the reaction (CH3)2NNH2* → CH3N(CH2)NH2* + H* on Rh(111) precovered with 1.9 (MeCp) per nm², 1.57 nm² cell by RPBE//rev-vdW-DF2 (remark: the clean surface's cell may differ in width) → difference in gas-referenced transition-state energy between the covered and clean surfaces (covered − clean) 0.59 eV
reaction Mo(C6H6)2* + O* → Mo(cyclo[CCHCHCHCHCH])(C6H6)* + OH* on Mo(321) precovered with 10.8 O per nm², slab cell with a surface area of 1.67 nm² by rev-vdW-DF2 (remark: this method missed its lab check on clean surfaces' barriers; the barrier may be too high, as the path starts above the reactants' lowest state; it binds differently on the clean surface; the clean surface's cell may differ in width) → difference in gas-referenced transition-state energy between the covered and clean surfaces (covered − clean) 5.36 eV
dissociation of adsorbed HCHO into adsorbed HCO and H on Ru(0001) at an EtCp precoverage of 1.9 nm⁻², slab cell with a surface area of 1.59 nm² by RPBE//rev-vdW-DF2 (remark: the clean surface's cell may differ in width) → difference in gas-referenced transition-state energy between the covered and clean surfaces (covered − clean) 0.32 eV
SiH3N(CH3)2* → SiH2N(CH3)2* + H* on Ni/Si-terminated NiSi(111) with 1.9 EtCp/nm² preadsorbed, slab cell with a surface area of 1.54 nm² by optB88-vdW//rev-vdW-DF2 (remark: the same calculation in rev-vdW-DF2 missed its lab check on clean surfaces' barriers; the saddle has no imaginary mode on a rigid slab; the saddle is mainly another motion than the bond's breaking; the clean surface's cell may differ in width; the clean surface's value is doubtful) → difference in gas-referenced transition-state energy between the covered and clean surfaces (covered − clean) 0.41 eV
reaction (CH3)2NNH2* → N(CH3)2* + NH2* on Ir(111) precovered with 1.9 (EtCp) per nm², slab cell with a surface area of 1.61 nm² by RPBE//rev-vdW-DF2 (remark: the clean surface's cell may differ in width) → difference in gas-referenced transition-state energy between the covered and clean surfaces (covered − clean) 0.59 eV